* CaAg2As2 (calcium silver arsenide) (P-3m1): MACE-MPA-0 (machine-learned potential) (remark: doubtful: it relaxed to a cell whose proportions differ from the given one's by over 8%) min. optical phonon freq. at Γ (imag. as negative) 51.80 cm⁻¹
* intermetallic ScNb2Ru3 (P4/mmm): PET-OMat-S (machine-learned potential) min. optical phonon freq. at Γ (imag. as negative) 89.97 cm⁻¹
* CdHg2Zn2Se5 (cadmium mercury zinc selenide) (I-4m2), biaxial ε∥ = -2%, (001) plane: PET-OMat-S (machine-learned potential) min. optical phonon freq. at Γ (imag. as negative) 21.51 cm⁻¹
* Nb2CoIr3 (R-3m): r2SCAN (remark: doubtful) min. optical phonon freq. at Γ (imag. as negative) -204.4 cm⁻¹
* InGaAl3N5 (Imm2): r2SCAN min. optical phonon freq. at Γ (imag. as negative) 109.8 cm⁻¹, average electronic part of the relative permittivity 5.012, static refractive index n(0) averaged over directions 2.239
* Co2CaSiSb (I4mm), biaxially strained by +2.4% in the (001) plane, cell otherwise fixed: MACE-MPA-0 (machine-learned potential) min. optical phonon freq. at Γ (imag. as negative) 118.2 cm⁻¹
* intermetallic CrIn4 (Im-3m): PBEsol min. optical phonon freq. at Γ (imag. as negative) 35.29 cm⁻¹
* Zr2SSeTe2 (P3m1), at 0.5 GPa: HSE06+D3(BJ) min. optical phonon freq. at Γ (imag. as negative) 34.76 cm⁻¹
* BiSbTe5 (Cm), -3% uniaxial strain along [010], other dimensions held: rVV10 min. optical phonon freq. at Γ (imag. as negative) 35.89 cm⁻¹
* YTaN2 (yttrium tantalum nitride) (P6_3/mmc): MACE-MPA-0 (machine-learned potential) min. optical phonon freq. at Γ (imag. as negative) 92.86 cm⁻¹
* InAl3AsSb3 (R3m): PBEsol min. optical phonon freq. at Γ (imag. as negative) 49.87 cm⁻¹
* K2CuIrH6 (potassium copper iridium hydride) (P-3m1), biaxial ε∥ = +0.5%, (0001) plane: HSE06 min. optical phonon freq. at Γ (imag. as negative) -34.25 cm⁻¹
* W2N (tungsten nitride) (P6_3/mmc), biaxial ε∥ = +0.8%, (0001) plane: PET-OMAD-S (machine-learned potential) min. optical phonon freq. at Γ (imag. as negative) 91.66 cm⁻¹
* intermetallic CaRhZn (Imma): PET-OMAD-S (machine-learned potential) min. optical phonon freq. at Γ (imag. as negative) 98.57 cm⁻¹
* PtNO2F6 (Cmmm): rVV10 min. optical phonon freq. at Γ (imag. as negative) -25.88 cm⁻¹
* AlTiBiLaO6 (R3): PBEsol min. optical phonon freq. at Γ (imag. as negative) 84.66 cm⁻¹